formula; space group; system; method; remark; result
(0 1 0) Sr5CaTe6 surface; C2/m; Sr2Te2 termination above SrCaTe2, from the bulk band edges; r²SCAN+rVV10; -; E_vac − E_VBM 4.65 eV
(1 0 3) Ba2LuO4 surface; I4/mmm; a half layer of O termination above Ba; DFT-r2SCAN; -; isotropic surface stress f (tensile positive) 0.1 N/m
RuPSe; P21/c; Sb(Se), Δμ at the growth limit of lowest defect ΔHf; r²SCAN with HSE06 band edges; further charges may be stable; E_form at the VBM (q = -1) 1.48 eV
(10-11) Sc2SeS surface; R3m; Se termination above Sc and, on the other side, S termination above Sc; DFT-r2SCAN; -; "mean surface energy γ 1.06 J m⁻²; azimuthally averaged mean surface stress (tensile > 0) 0.6 N/m"